DFT results

Within r2SCAN molecular dynamics, the recoil ejection of Si from the surface of clean Si(100) surface with the p(2×2) buckled-dimer reconstruction (outward impulse perpendicular to the surface on the uppermost Si atom with 3 Si–Si bonds to the slab, recoil energy 8.431 eV, 0 K cell of area 1.18 nm², single simulation) is found to have a maximum restoring force on the Si atom of 3.64 eV/Å, a vertical distance risen by Si at the point of strongest force of 1.16 Å, a zenith angle of the direction of travel as the ejected Si clears the surface of 33 deg, a surface-parallel component of the Si kinetic energy at escape of 0.35 eV, a slab kinetic energy as the Si atom clears the surface of 0.36 eV and a maximum substrate atom displacement at the moment of Si escape of 1.07 Å.
The recoil ejection of Si from the surface of p(2×2) buckled-dimer model of the bare Si₀.₅Ge₀.₅(100) surface (kick 25° from the outward normal at a random open azimuth to the Si atom, which has 3 Si-Ge bonds to the surface and lies 0.88 Å below the highest atom, 1.22 nm² cell at 0 K, one trajectory after a recoil of 6.818 eV) was studied in r2SCAN molecular dynamics, where its maximum restoring force on the Si atom equals 2.37 eV/Å, its vertical distance risen by Si at the point of strongest force equals 1.96 Å, its zenith angle of the direction of travel as the ejected Si clears the surface equals 48 deg, its surface-parallel component of the Si kinetic energy at escape equals 0.42 eV, its slab kinetic energy as the Si atom clears the surface equals 0.37 eV and its maximum substrate atom displacement at the moment of Si escape equals 0.51 Å.
Within r2SCAN molecular dynamics, the recoil ejection of Si from the surface of bare α-quartz SiO2(0001), closed by siloxane bridges (PKA: Si with 4 Si–O bonds to the surface, depth from topmost atom: 0.63 Å, E_PKA = 26.31 eV, direction: outward normal, cell: 1.44 nm², temperature: 0 K, one trajectory) is found to have a maximum restoring force on the Si atom of 9.25 eV/Å, a vertical distance risen by Si at the point of strongest force of 1.79 Å, a zenith angle of the direction of travel as the ejected Si clears the surface of 7 deg, a surface-parallel component of the Si kinetic energy at escape of 0.02 eV, a slab kinetic energy as the Si atom clears the surface of 2.02 eV and a maximum substrate atom displacement at the moment of Si escape of 1.22 Å.